Computed values

methylated amorphous SiO2 with 2.8 × 10¹⁴ Si-CH3/cm² and 1.4 × 10¹⁴ OH/cm² (SiOCH model), reaction Ru(chd)(CO)3 → Ru(chd)(CO)2* + CO (Ru(chd)(CO)3 = tricarbonyl(1,3-cyclohexadiene)ruthenium) at a full inhibitor layer of bis(dimethylamino)dimethylsilane (bound by SiMe2(NMe2)2 + H* → SiC4H12N* + C2H7N; 0.7 per nm²), supercell area 1.45 nm², p_gas = 10 Pa / transition-state theory on HSE06-D3(BJ)//r²SCAN+rVV10 (remark: not checked against measurements; a spectator ligand has slipped on or left its metal; from a constrained structure, not a true saddle; one patch of a glass that a learned potential made; the constraint may raise the top; the slab may have a lower form; the true top may be higher; with estimated vibrations) / log10 of the rate constant of the reaction from the adsorbed state in s⁻¹ (250 °C) -9.1
clean Ru(0001), reaction Ru(EtCp)2 → C14H17Ru* + H* (by C-H scission; Ru(EtCp)2 = bis(ethylcyclopentadienyl)ruthenium) at a full inhibitor layer of aniline (bound by aniline → C6H6N* + ½ H2; 1.9 per nm²), supercell area 1.57 nm², p_gas = 10 Pa / transition-state theory on optB88-vdW//r²SCAN+rVV10 (remark: not checked against measurements; with estimated vibrations) / log10 of the rate constant of the reaction from the adsorbed state in s⁻¹ (250 °C) 10.8 / log10 of the reverse rate constant in s⁻¹ (250 °C) 6.7 / log10 of the reaction probability per collision (250 °C) 0.0
amorphous Si3N4 with surface densities of 4.3 NH2 and 4.3 NH per nm², reaction N-H* + HfCl4 → N-HfCl3* + HCl at a full inhibitor layer of HCOOH (bound by HCOOH + NH2* → CHO2* + NH3; 4.3 per nm²), less one molecule per cell,, supercell area 1.16 nm², p_gas = 10 Pa / transition-state theory on optB88-vdW//r²SCAN+rVV10 (remark: not checked against measurements; its edge-sharing tetrahedra may be unusually reactive; one patch of a glass that a learned potential made; the slab has a lower form; with estimated vibrations) / log10 of the rate constant of the reaction from the adsorbed state in s⁻¹ (250 °C) -1.2
a-Al2O3 with a surface OH coverage of 7.2 per nm², reaction [C2H5O]* + Ru(EtCp)2 → EtCp* + [C2H5O]Ru(EtCp) (Ru(EtCp)2 = bis(ethylcyclopentadienyl)ruthenium) at a full inhibitor layer of ethanol (bound by EtOH + OH* → C2H5O* + H2O; 5.4 per nm²), less one molecule per cell,, supercell area 1.11 nm², p_gas = 10 Pa / transition-state theory on ωB97M-V//r²SCAN+rVV10 (remark: not checked against measurements; a higher saddle may lie on the way; from a constrained structure, not a true saddle; one patch of a glass that a learned potential made; the products lie above the transition state; the slab has a lower form; with estimated vibrations) / log10 of the rate constant of the reaction from the adsorbed state in s⁻¹ (250 °C) -29.9